DFT results

Formula	Space group	System	Functional	Remark	Surface energy [J/m²]	experiment
Ag5ZrSc4	P4/mmm	(101) slab, film thickness 9.9 Å	HSE06	doubtful: it includes the strain energy of another functional's geometry	1.5	-
AlAgMg2Se4	I-42m	(100) slab, film thickness 8.9 Å	HSE06	-	0.7	-
Fe2C	Pbcm	(010) slab, film thickness 9.7 Å	GAM	doubtful: it includes the strain energy of another functional's geometry	2.7	-
LiBiF4	I41/a	(001) surface, 8.4 Å film	LDA	doubtful: it includes the strain energy of another functional's geometry	0.9	-
Ga2Ag3	R-3	(0001) slab, film thickness 10.7 Å	PET-MAD-S 1.6 (machine-learned potential)	-	0.6	-
WTa	P-1	(100) slab, film thickness 10.5 Å	EAM (force field)	-	2.6	-
ordered Mg0.2Zn0.8Zr	P4/mmm	(101) slab, film thickness 13.0 Å	r2SCAN	-	1.8	-
Al2O3	P6_3/mmc	(10-10) slab, film thickness 7.8 Å	LDA	doubtful: it includes the strain energy of another functional's geometry	1.7	Al2O3 (phase not stated): mean surface energy 0.905 J/m² (face)
Zr5CN4	Immm	(010) slab, film thickness 9.1 Å	GAM	doubtful: it includes the strain energy of another functional's geometry	1.1	-
AlCu2Ag	Pmmn	(100) slab, film thickness 12.9 Å	r2SCAN	-	1.3	-
FeSc2Mg	P4/mmm	(110) slab, film thickness 6.6 Å	r2SCAN	doubtful: the cells may be in different spin or electronic states, so their differences needn't come from the stated change	1.6	-
Au8AgZn6	R-3	(10-11) surface, 11.9 Å film	HSE12s	doubtful: it includes the strain energy of another functional's geometry	0.6	-